Formula; Symmetry; Theory; Result
Fe1 Mg3 O4; C2/m, No. 12; r2SCAN+U; "energy above the convex hull 13 meV per atom; density 4.19 g cm⁻³"
Ca2 Fe1 O4; I4_1/acd, No. 142; r2SCAN+U; average volume per atom 11.9 Å³/atom
CsRbNiI4; P21/m; r2SCAN+U+rVV10; average volume per atom 42.5 Å³/atom
Rh2GeSi; Pmn21; r²SCAN; "4d-projected electron count per Rh site in the occupied bands 8.4; rhodium 4d band centre (filled states only, Fermi level at zero) -3.04 eV; 4s-projected electron count per Ge site in the occupied bands 1.4; germanium 4s band centre (filled states only, Fermi level at zero) -9.18 eV; 4p-projected electron count per Ge site in the occupied bands 2.6; germanium 4p band centre (filled states only, Fermi level at zero) -4.04 eV"